Simulation summary

R-3m Sr3V2O8(0001) on 4H SiC(11-20) by r2SCAN+rVV10 → ideal work of separation (W_sep) 1.51 J/m², minimum interfacial distance 1.76 Å, interface dipole -4.25 eV
Fm-3m Pt(111) on top of P21/m Pt6Si5(001) by r2SCAN+rVV10 → ideal work of separation (W_sep) 4.12 J/m², minimum interfacial distance 2.30 Å, contact potential 0.604 eV
P42/mnm ZnF2(100) on top of Immm Rb2PtS2(011) by r2SCAN+rVV10 → ideal work of separation (W_sep) 0.335 J/m², minimum interfacial distance 2.78 Å, interface dipole 1.79 eV
Pm-3n V3Sn(110) on top of Pm-3m BaZrO3(110) by r2SCAN+rVV10 (remark: this method failed a lab check: work of separation) → ideal work of separation (W_sep) 2.20 J/m²
Fm-3m Ir(111) on top of Pm-3n V3Ge(100), fit 3 by r2SCAN+rVV10 → ideal work of separation (W_sep) 5.52 J/m², minimum interfacial distance 2.47 Å, contact potential 1.31 eV
Cmcm CrB(010) on top of Pm-3m ScPd3(100) by r2SCAN+rVV10 → ideal work of separation (W_sep) 5.00 J/m², minimum interfacial distance 2.45 Å, contact potential -0.372 eV
P63mc CdSe(11-20) on top of P3121 Te(10-10) by r2SCAN+rVV10 → ideal work of separation (W_sep) 0.215 J/m², minimum interfacial distance 3.32 Å, interface dipole 0.158 eV
Fm-3m Cu(100) on top of Pbam PbZrO3(001) by r2SCAN+rVV10 (remark: this method failed a lab check: work of separation) → ideal work of separation (W_sep) 1.32 J/m²
Pm-3m RbMnF3(100) on top of P42/nmc ZrO2(001) by r2SCAN+rVV10 → ideal work of separation (W_sep) 0.853 J/m², minimum interfacial distance 2.07 Å, interface dipole -1.24 eV
I41/a HfGeO4(001) on top of Pca21 HfO2(100) by r2SCAN+rVV10 → ideal work of separation (W_sep) 3.36 J/m², minimum interfacial distance 2.11 Å, interface dipole -0.398 eV
R-3c Ni3C(10-14) on top of Fm-3m Ir(110) by r2SCAN+rVV10 → ideal work of separation (W_sep) 5.21 J/m², minimum interfacial distance 2.03 Å, contact potential -0.229 eV
P21/m MoTe2(001) on top of Fm-3m LiCl(100) by r2SCAN+rVV10 (remark: this method failed a lab check: work of separation) → ideal work of separation (W_sep) 0.218 J/m²
Fm-3m Rb2S(111) on top of Fm-3m Rb2Te(111) by r2SCAN+rVV10 → ideal work of separation (W_sep) 0.199 J/m², minimum interfacial distance 3.35 Å, interface dipole -0.561 eV
tetragonal zirconia-structured ZrO2(001)–Ru(0001) interface by r2SCAN+rVV10 (remark: this method failed a lab check: a work of adhesion's change between two substrates) → separation work 1.66 J/m², work of adhesion Wad (at most 2γ_metal) 1.66 J/m², wetting angle 119 degrees
Fm-3m Au(111) on top of Fm-3m CdF2(111) by r2SCAN+rVV10 (remark: this method failed a lab check: work of separation) → ideal work of separation (W_sep) 0.633 J/m²
Pbam Y4C5(110) on top of Fm-3m BaO(100) by r2SCAN+rVV10 (remark: this method failed a lab check: work of separation) → ideal work of separation (W_sep) 0.833 J/m²
Pmc21 AlGaN2(010) [wurtzite (10-10)] on top of Fm-3m ScN(100) by r2SCAN+rVV10 → ideal work of separation (W_sep) 1.21 J/m², minimum interfacial distance 2.10 Å, interface dipole 1.01 eV
Fm-3m LiBr(100) on top of P4/nmm Bi2OS2(001), fit 2 by r2SCAN+rVV10 → ideal work of separation (W_sep) 0.254 J/m², minimum interfacial distance 2.81 Å, interface dipole 0.0114 eV
P63mc ZnO(11-20) on top of I-42m Zr3GeO8(101), fit 2 by r2SCAN+rVV10 → ideal work of separation (W_sep) 1.83 J/m², minimum interfacial distance 1.94 Å, interface dipole 0.815 eV
P6/mmm ScB2(0001) on top of P63mc AlN(0001)B, fit 2 by r2SCAN+rVV10 (remark: this method failed a lab check: work of separation) → ideal work of separation (W_sep) 4.65 J/m²
Cmc21 BaMgF4(010) on P63/mmc InGaO3(11-20) by r2SCAN+rVV10 → ideal work of separation (W_sep) 0.770 J/m², minimum interfacial distance 2.17 Å, interface dipole 0.0327 eV
Fm-3m NaCl(110) on top of F-43m GaSb(110), fit 2 by r2SCAN+rVV10 → ideal work of separation (W_sep) 0.192 J/m², minimum interfacial distance 2.48 Å, interface dipole -0.783 eV
F-43m ZnTe(110) on Pnma BaCeO3(001) by r2SCAN+rVV10 → ideal work of separation (W_sep) 1.09 J/m², minimum interfacial distance 1.93 Å, interface dipole 1.59 eV
Im-3m W(100) on top of I4/mmm WSi2(001), fit 2 by r2SCAN+rVV10 → ideal work of separation (W_sep) 6.12 J/m², minimum interfacial distance 2.66 Å, contact potential -0.358 eV